Simulation summary

compound, symmetry, functional, remark, result
Y4CI5, "C2/m, no. 12", r²SCAN+rVV10, -, Y 4d PDOS at E_F (states/eV/Y atom) 0.94; C 2p PDOS at E_F (states/eV/C atom) 0.094; I 5p PDOS at E_F (states/eV/I atom) 0.075
lithium manganese hafnium sulfide Li4Mn3HfS8, "R-3m, no. 166", r2SCAN, -, net magnetic moment μ 0.2 Bohr magnetons per atom
calcium ytterbium antimonide Ca3YbSb3, "Cc, no. 9", r²SCAN+rVV10, -, band center ε_5p − E_F of occupied Sb states -1.50 eV
La-Ru-Cu compound La2Ru2Cu, "C2/c, no. 15", r2SCAN, -, smallest ruthenium–ruthenium separation d_min 2.57 Å; nearest-neighbour Ru–Cu distance 2.66 Å; nearest-neighbour La–Ru distance 2.70 Å
rubidium vanadium fluoride Rb4VF6, "R-3c, no. 167", r²SCAN+U, -, mean net atomic charge of Rb from Bader analysis 0.89 e; mean net atomic charge of V from Bader analysis 1.59 e; mean net atomic charge of F from Bader analysis -0.86 e
Li-Nd-Bi compound Li3NdBi2, "P-3m1, no. 164", r2SCAN, -, interband contribution to ε_2 at 3 eV 14; interband contribution to ε_2 at 5 eV 9.4
barium scandium osmium oxide Ba2ScOsO6, "Fm-3m, no. 225", r2SCAN, -, zz component of the Ba electric-field-gradient tensor in its principal axis system 0.131 ×10²¹ V/m²; (V_xx − V_yy)/V_zz at the Ba site 0.00; magnitude of C_Q(Ba) 0.747 MHz; highest Ba NQR frequency 0.373 MHz; zz component of the Sc electric-field-gradient tensor in its principal axis system -0.20 ×10²¹ V/m²; (V_xx − V_yy)/V_zz at the Sc site 0.00
thallium protactinium uranium telluride Tl3PaU2Te6, "C2/m, no. 12", r²SCAN+rVV10, -, formation energy per atom -0.8 eV/atom
Ta-Ni-Ru compound Ta6NiRu5, "Immm, no. 71", r2SCAN, -, nearest-neighbour Ta–Ru distance 2.66 Å; nearest-neighbour Ta–Ni distance 2.72 Å
CsKLiI3, Cmcm, r²SCAN+rVV10, -, magnitude of C_Q(K) 0.684 MHz; highest K NQR frequency 0.348 MHz; zz component of the Li electric-field-gradient tensor in its principal axis system -0.066 ×10²¹ V/m²; (V_xx − V_yy)/V_zz at the Li site 0.15; magnitude of C_Q(Li) 0.064 MHz; highest Li NQR frequency 0.032 MHz
ScB12H12, "C2/c, no. 15", HSE06, -, calculated bandgap 2.4 eV
calcium titanium iridium silicide Ca2TiIr4Si3, "P-4m2, no. 115", r2SCAN, -, average Bader volume of Ca 12.6 Å^3; average Bader volume of Ti 10.2 Å^3; average Bader volume of Ir 24.9 Å^3; average Bader volume of Si 12.3 Å^3
neodymium cobalt gallium sulfide Nd3CoGaS7, "P63, no. 173", HSE06, 4f levels left out, calculated direct band gap 2.04 eV
potassium titanium tungsten oxide K2TiW3O12, "R-3m, no. 166", r2SCAN, -, average volume per atom 15 Å³ per atom
Sr3O2(SO4), "Cmc21, no. 36", r2SCAN, -, c-axis hole effective mass 0.78 mₑ
Ag-Au-In compound AgAu2In2, "Pmmn, no. 59", r2SCAN, -, worst-axis ρ_0λ 16.0 ×10⁻¹⁶ Ω m²